DFT results

Formula; Symmetry; System; Functional; Remark; Surface energy [J/m²]
(101)-oriented delta′-dititanium nitride surface; I4₁/amd; 11.2 Å thick; DFT (r2SCAN); -; 2.6
(111)-oriented AuCu3-type YPd₃ surface; -; 11.7 Å thick; DFT (r2SCAN); -; 1.5
(010)-oriented orthorhombic CaPtSi surface; Pnma; 8.7 Å thick; HSE12; doubtful: it includes the strain energy of another functional's geometry; 1.1
(001)-oriented monoclinic Au₃InSbBi surface; P2₁/m; 8.8 Å thick; PET-OMat-S (machine-learned potential); -; 0.2
(100)-oriented monoclinic In₃P₂As surface; C2; 6.3 Å thick; hybrid DFT (HSE06); -; 0.7
(001)-oriented orthorhombic Y₆CoCu₅ surface; Immm; 14.4 Å thick; hybrid DFT (HSE06); doubtful: it includes the strain energy of another functional's geometry; 1.1
LiNi2Si; Fm-3m; (110) surface, 3.9 Å film; r2SCAN+rVV10; -; 1.4
(101)-oriented tetragonal Rb₂VF₂Br₄ surface; I4/mmm; 11.6 Å thick; PBEsol+SOC; doubtful: it includes the strain energy of another functional's geometry; 0.1
(101)-oriented tetragonal Ti₃Ru₂Pt surface; P4/mmm; 5.9 Å thick; DFT (PBEsol); -; 2.7
(001)-oriented orthorhombic CaCuP₂ surface; Cmcm; 12.8 Å thick; DFT (r2SCAN); doubtful: the cells may differ in a second way, such as a distortion that only some of them made, so their differences needn't come from the stated change; 0.4
(110)-oriented tetragonal LaAuCuGa₂ surface; P4/nmm; 8.7 Å thick; DFT (LDA); doubtful: it includes the strain energy of another functional's geometry; 1.3
(010)-oriented monoclinic ScBiS₂ surface; C2/c; 3.6 Å thick; DFT (r2SCAN); -; 0.6